Calculated properties

trigonal HfSiC2(11-20) surface (space group P3m1), 5.0 Å film; PET-OMAD-S (machine-learned potential); surface energy γ: 1.70 J/m2
trigonal In3AsSb2(10-10) surface (space group P-3m1), 14.2 Å film; r2SCAN (remark: doubtful: it includes the strain energy of another functional's geometry); surface energy γ: 0.55 J/m2